Computed values

With HSE06 ΔSCF on r2SCAN+rVV10 geometries, we obtain for a surface N atom (bonded to 3 Si; level with the surface's top heavy atom; one of 3 alike) of β-Si3N4(0001) with 6.0 Si-H and 6.0 NH per nm² (remark: its lab check passed, but had no case like this) a N 1s BE (vs. E<sub>vac</sub>, one-point calibration to experiment) of 401.46 eV and a nitrogen 1s core-electron binding energy shift (ΔCEBE) from the same level in the substrate of -0.03 eV.